Simulation summary

amorphous Ru70Ta30 with one Ru atom replaced by K, averaged over sites by r2SCAN (remark: not checked against measurements; a learned potential made the glass; some hops differ from the host atom's; only 1 site gave a value; sites were chosen for an easy hop of the host's atom) => binding energy with an adjacent ruthenium vacancy, positive when binding is favorable 2.85 eV